Calculated properties

r2SCAN predicts that an In atom (neighbours O at 2.11, 2.19, 2.19, 2.19 and 2.25 Å; H at 1.89 Å; nearest metal Ga at 3.07 Å; 1.89 Å from the defect) at an O vacancy holding one H (charge -1; as H on metal; the missing O was bonded to 2 In and 1 Ga; nearest metals In at 1.9 Å, In at 2.1 Å, Ga at 2.4 Å, Ga at 3.3 Å and Ga at 3.4 Å) in amorphous In-Ga-Zn oxide (In:Ga:Zn = 3:2:1) (remark: such values missed their lab check, which had only other elements; a learned potential made the glass; it may ionize in a larger cell; metals trap two of the electrons, and in HSE06 such forms are almost never as stable as charge +1) has a quadrupole coupling constant C_Q of ¹¹⁵In of 150 MHz and an asymmetry ηQ of the quadrupole coupling tensor of 0.55.